First-principles data

[AMSET without the carriers' screening of phonons (r2SCAN's bands fitted to HSE06's, with spin-orbit coupling)] LiZnInF6 (P321): fraction of electron scattering due to polar phonons in the pure crystal at 600 K = 99 %, AMSET n-type PF_best/PF_worst at 600 K and the optimal doping for the best axis = 1.1, AMSET power factor at 600 K and optimal electron doping along the most favourable axis = 1.2 μW/(cm K²), AMSET n-type conductivity at 600 K for n = 10¹⁹ cm⁻³ = 7 S/cm, AMSET-calculated mobility at 600 K for an electron concentration of 10¹⁹ cm⁻³ = 5 cm2/V·s
[AMSET without the carriers' screening of phonons (r2SCAN's bands fitted to HSE06's, with spin-orbit coupling)] BiRuTe (P21/c): fraction of electron scattering due to polar phonons in the pure crystal at 600 K = 93 %, AMSET n-type PF_best/PF_worst at 600 K and the optimal doping for the best axis = 1.8, AMSET power factor at 600 K and optimal electron doping along the most favourable axis = 61.7 μW/(cm K²), AMSET n-type conductivity at 600 K for n = 10¹⁹ cm⁻³ = 68 S/cm, AMSET-calculated mobility at 600 K for an electron concentration of 10¹⁹ cm⁻³ = 42 cm2/V·s
[AMSET without the carriers' screening of phonons (r2SCAN's bands fitted to HSE06's, with spin-orbit coupling)] NaGaTe2 (I4/mcm): fraction of electron scattering due to polar phonons in the pure crystal at 600 K = 100 %, AMSET n-type PF_best/PF_worst at 600 K and the optimal doping for the best axis = 1.3, AMSET power factor at 600 K and optimal electron doping along the most favourable axis = 4.8 μW/(cm K²), AMSET n-type conductivity at 600 K for n = 10¹⁹ cm⁻³ = 78 S/cm, AMSET-calculated mobility at 600 K for an electron concentration of 10¹⁹ cm⁻³ = 49 cm2/V·s
[AMSET without the carriers' screening of phonons (r2SCAN's bands fitted to HSE06's, with spin-orbit coupling)] Sn2Se3 (Pnma): fraction of electron scattering due to polar phonons in the pure crystal at 600 K = 92 %, AMSET n-type PF_best/PF_worst at 600 K and the optimal doping for the best axis = 2.5, AMSET power factor at 600 K and optimal electron doping along the most favourable axis = 32.7 μW/(cm K²), AMSET n-type conductivity at 600 K for n = 10¹⁹ cm⁻³ = 37 S/cm, AMSET-calculated mobility at 600 K for an electron concentration of 10¹⁹ cm⁻³ = 23 cm2/V·s
[AMSET without the carriers' screening of phonons (r2SCAN's bands fitted to HSE06's, with spin-orbit coupling)] Sr2La2O5 (Cmce): fraction of electron scattering due to polar phonons in the pure crystal at 600 K = 99 %, AMSET n-type PF_best/PF_worst at 600 K and the optimal doping for the best axis = 10.1, AMSET power factor at 600 K and optimal electron doping along the most favourable axis = 2.7 μW/(cm K²), AMSET n-type conductivity at 600 K for n = 10¹⁹ cm⁻³ = 4 S/cm, AMSET-calculated mobility at 600 K for an electron concentration of 10¹⁹ cm⁻³ = 3 cm2/V·s
[AMSET without the carriers' screening of phonons (r2SCAN's bands fitted to HSE06's, with spin-orbit coupling)] Ag2Ga2TeS3 (C2): fraction of electron scattering due to polar phonons in the pure crystal at 600 K = 94 %, AMSET n-type PF_best/PF_worst at 600 K and the optimal doping for the best axis = 1.1, AMSET power factor at 600 K and optimal electron doping along the most favourable axis = 5.1 μW/(cm K²), AMSET n-type conductivity at 600 K for n = 10¹⁹ cm⁻³ = 149 S/cm, AMSET-calculated mobility at 600 K for an electron concentration of 10¹⁹ cm⁻³ = 93 cm2/V·s
[AMSET without the carriers' screening of phonons (r2SCAN's bands fitted to HSE06's, with spin-orbit coupling)] wurtzite-stannite Cu2MgSiS4: fraction of electron scattering due to polar phonons in the pure crystal at 600 K = 90 %, AMSET n-type PF_best/PF_worst at 600 K and the optimal doping for the best axis = 6.6, AMSET power factor at 600 K and optimal electron doping along the most favourable axis = 21.0 μW/(cm K²), AMSET n-type conductivity at 600 K for n = 10¹⁹ cm⁻³ = 55 S/cm, AMSET-calculated mobility at 600 K for an electron concentration of 10¹⁹ cm⁻³ = 34 cm2/V·s
[AMSET without the carriers' screening of phonons (r2SCAN's bands fitted to HSE06's, with spin-orbit coupling)] ZrSnSe4 (Imm2): fraction of electron scattering due to polar phonons in the pure crystal at 600 K = 81 %, AMSET n-type PF_best/PF_worst at 600 K and the optimal doping for the best axis = 203.0, AMSET power factor at 600 K and optimal electron doping along the most favourable axis = 74.7 μW/(cm K²), AMSET n-type conductivity at 600 K for n = 10¹⁹ cm⁻³ = 24 S/cm, AMSET-calculated mobility at 600 K for an electron concentration of 10¹⁹ cm⁻³ = 15 cm2/V·s
[AMSET without the carriers' screening of phonons (r2SCAN's bands fitted to HSE06's, with spin-orbit coupling)] BaLaCuTe3 (Pnma): fraction of electron scattering due to polar phonons in the pure crystal at 600 K = 98 %, AMSET n-type PF_best/PF_worst at 600 K and the optimal doping for the best axis = 3.9, AMSET power factor at 600 K and optimal electron doping along the most favourable axis = 7.2 μW/(cm K²), AMSET n-type conductivity at 600 K for n = 10¹⁹ cm⁻³ = 24 S/cm, AMSET-calculated mobility at 600 K for an electron concentration of 10¹⁹ cm⁻³ = 15 cm2/V·s
[AMSET without the carriers' screening of phonons (r2SCAN's bands fitted to HSE06's, with spin-orbit coupling)] LiGe3SbTe5 (R3m): fraction of electron scattering due to polar phonons in the pure crystal at 600 K = 67 %, AMSET n-type PF_best/PF_worst at 600 K and the optimal doping for the best axis = 2.3, AMSET power factor at 600 K and optimal electron doping along the most favourable axis = 7.3 μW/(cm K²), AMSET n-type conductivity at 600 K for n = 10¹⁹ cm⁻³ = 84 S/cm, AMSET-calculated mobility at 600 K for an electron concentration of 10¹⁹ cm⁻³ = 52 cm2/V·s
[AMSET without the carriers' screening of phonons (r2SCAN's bands fitted to HSE06's, with spin-orbit coupling)] Cd5Ga2Se8 (I-4m2): fraction of electron scattering due to polar phonons in the pure crystal at 600 K = 97 %, AMSET n-type PF_best/PF_worst at 600 K and the optimal doping for the best axis = 1.1, AMSET power factor at 600 K and optimal electron doping along the most favourable axis = 3.7 μW/(cm K²), AMSET n-type conductivity at 600 K for n = 10¹⁹ cm⁻³ = 136 S/cm, AMSET-calculated mobility at 600 K for an electron concentration of 10¹⁹ cm⁻³ = 85 cm2/V·s
[AMSET without the carriers' screening of phonons (r2SCAN's bands fitted to HSE06's, with spin-orbit coupling)] AgIn2PSe2 (I-4m2): fraction of electron scattering due to polar phonons in the pure crystal at 600 K = 95 %, AMSET n-type PF_best/PF_worst at 600 K and the optimal doping for the best axis = 1.1, AMSET power factor at 600 K and optimal electron doping along the most favourable axis = 6.8 μW/(cm K²), AMSET n-type conductivity at 600 K for n = 10¹⁹ cm⁻³ = 416 S/cm, AMSET-calculated mobility at 600 K for an electron concentration of 10¹⁹ cm⁻³ = 260 cm2/V·s
[AMSET without the carriers' screening of phonons (r2SCAN's bands fitted to HSE06's, with spin-orbit coupling)] K2AgTaTe4 (Fddd): fraction of electron scattering due to polar phonons in the pure crystal at 600 K = 96 %, AMSET n-type PF_best/PF_worst at 600 K and the optimal doping for the best axis = 2.3, AMSET power factor at 600 K and optimal electron doping along the most favourable axis = 3.8 μW/(cm K²), AMSET n-type conductivity at 600 K for n = 10¹⁹ cm⁻³ = 2 S/cm, AMSET-calculated mobility at 600 K for an electron concentration of 10¹⁹ cm⁻³ = 1 cm2/V·s
[AMSET without the carriers' screening of phonons (r2SCAN's bands fitted to HSE06's, with spin-orbit coupling)] Tl3TaSe4 (I-43m): fraction of electron scattering due to polar phonons in the pure crystal at 600 K = 95 %, AMSET n-type PF_best/PF_worst at 600 K and the optimal doping for the best axis = 1.0, AMSET power factor at 600 K and optimal electron doping along the most favourable axis = 9.3 μW/(cm K²), AMSET n-type conductivity at 600 K for n = 10¹⁹ cm⁻³ = 7 S/cm, AMSET-calculated mobility at 600 K for an electron concentration of 10¹⁹ cm⁻³ = 4 cm2/V·s
[AMSET without the carriers' screening of phonons (r2SCAN's bands fitted to HSE06's, with spin-orbit coupling)] CsGaS2-mC16: fraction of electron scattering due to polar phonons in the pure crystal at 600 K = 97 %, AMSET n-type PF_best/PF_worst at 600 K and the optimal doping for the best axis = 14.7, AMSET power factor at 600 K and optimal electron doping along the most favourable axis = 10.6 μW/(cm K²), AMSET n-type conductivity at 600 K for n = 10¹⁹ cm⁻³ = 8 S/cm, AMSET-calculated mobility at 600 K for an electron concentration of 10¹⁹ cm⁻³ = 5 cm2/V·s
[AMSET without the carriers' screening of phonons (r2SCAN's bands fitted to HSE06's, with spin-orbit coupling)] TlBiS2 (R-3m): fraction of electron scattering due to polar phonons in the pure crystal at 600 K = 98 %, AMSET n-type PF_best/PF_worst at 600 K and the optimal doping for the best axis = 1.1, AMSET power factor at 600 K and optimal electron doping along the most favourable axis = 9.5 μW/(cm K²), AMSET n-type conductivity at 600 K for n = 10¹⁹ cm⁻³ = 88 S/cm, AMSET-calculated mobility at 600 K for an electron concentration of 10¹⁹ cm⁻³ = 55 cm2/V·s
[AMSET without the carriers' screening of phonons (r2SCAN's bands fitted to HSE06's, with spin-orbit coupling)] Sc2GeTe4 (C2/m): fraction of electron scattering due to polar phonons in the pure crystal at 600 K = 96 %, AMSET n-type PF_best/PF_worst at 600 K and the optimal doping for the best axis = 1.2, AMSET power factor at 600 K and optimal electron doping along the most favourable axis = 23.6 μW/(cm K²), AMSET n-type conductivity at 600 K for n = 10¹⁹ cm⁻³ = 47 S/cm, AMSET-calculated mobility at 600 K for an electron concentration of 10¹⁹ cm⁻³ = 30 cm2/V·s
[AMSET without the carriers' screening of phonons (r2SCAN's bands fitted to HSE06's, with spin-orbit coupling)] SrSn3S4 (Pm): fraction of electron scattering due to polar phonons in the pure crystal at 600 K = 96 %, AMSET n-type PF_best/PF_worst at 600 K and the optimal doping for the best axis = 3.7, AMSET power factor at 600 K and optimal electron doping along the most favourable axis = 19.4 μW/(cm K²), AMSET n-type conductivity at 600 K for n = 10¹⁹ cm⁻³ = 50 S/cm, AMSET-calculated mobility at 600 K for an electron concentration of 10¹⁹ cm⁻³ = 31 cm2/V·s
[AMSET without the carriers' screening of phonons (r2SCAN's bands fitted to HSE06's, with spin-orbit coupling)] AgCd2AlSe4 (I-42m): fraction of electron scattering due to polar phonons in the pure crystal at 600 K = 95 %, AMSET n-type PF_best/PF_worst at 600 K and the optimal doping for the best axis = 1.0, AMSET power factor at 600 K and optimal electron doping along the most favourable axis = 4.0 μW/(cm K²), AMSET n-type conductivity at 600 K for n = 10¹⁹ cm⁻³ = 147 S/cm, AMSET-calculated mobility at 600 K for an electron concentration of 10¹⁹ cm⁻³ = 92 cm2/V·s
[AMSET without the carriers' screening of phonons (r2SCAN's bands fitted to HSE06's, with spin-orbit coupling)] HgCd2Te3 (Cc): fraction of electron scattering due to polar phonons in the pure crystal at 600 K = 97 %, AMSET n-type PF_best/PF_worst at 600 K and the optimal doping for the best axis = 1.0, AMSET power factor at 600 K and optimal electron doping along the most favourable axis = 3.9 μW/(cm K²), AMSET n-type conductivity at 600 K for n = 10¹⁹ cm⁻³ = 373 S/cm, AMSET-calculated mobility at 600 K for an electron concentration of 10¹⁹ cm⁻³ = 233 cm2/V·s
[AMSET without the carriers' screening of phonons (r2SCAN's bands fitted to HSE06's, with spin-orbit coupling)] BeTe (F-43m): fraction of electron scattering due to polar phonons in the pure crystal at 600 K = 73 %, AMSET n-type PF_best/PF_worst at 600 K and the optimal doping for the best axis = 1.0, AMSET power factor at 600 K and optimal electron doping along the most favourable axis = 30.6 μW/(cm K²), AMSET n-type conductivity at 600 K for n = 10¹⁹ cm⁻³ = 100 S/cm, AMSET-calculated mobility at 600 K for an electron concentration of 10¹⁹ cm⁻³ = 62 cm2/V·s
[AMSET without the carriers' screening of phonons (r2SCAN's bands fitted to HSE06's, with spin-orbit coupling)] CsInI2 (P21/c): fraction of electron scattering due to polar phonons in the pure crystal at 600 K = 98 %, AMSET n-type PF_best/PF_worst at 600 K and the optimal doping for the best axis = 22.1, AMSET power factor at 600 K and optimal electron doping along the most favourable axis = 2.5 μW/(cm K²), AMSET n-type conductivity at 600 K for n = 10¹⁹ cm⁻³ = 4 S/cm, AMSET-calculated mobility at 600 K for an electron concentration of 10¹⁹ cm⁻³ = 2 cm2/V·s
[AMSET without the carriers' screening of phonons (r2SCAN's bands fitted to HSE06's, with spin-orbit coupling)] Mg2HgS3 (Fdd2): fraction of electron scattering due to polar phonons in the pure crystal at 600 K = 96 %, AMSET n-type PF_best/PF_worst at 600 K and the optimal doping for the best axis = 1.2, AMSET power factor at 600 K and optimal electron doping along the most favourable axis = 2.7 μW/(cm K²), AMSET n-type conductivity at 600 K for n = 10¹⁹ cm⁻³ = 41 S/cm, AMSET-calculated mobility at 600 K for an electron concentration of 10¹⁹ cm⁻³ = 25 cm2/V·s
[AMSET without the carriers' screening of phonons (r2SCAN's bands fitted to HSE06's, with spin-orbit coupling)] stannite Cu2ZnGeS4 (I-42m): fraction of electron scattering due to polar phonons in the pure crystal at 600 K = 92 %, AMSET n-type PF_best/PF_worst at 600 K and the optimal doping for the best axis = 1.6, AMSET power factor at 600 K and optimal electron doping along the most favourable axis = 11.9 μW/(cm K²), AMSET n-type conductivity at 600 K for n = 10¹⁹ cm⁻³ = 132 S/cm, AMSET-calculated mobility at 600 K for an electron concentration of 10¹⁹ cm⁻³ = 82 cm2/V·s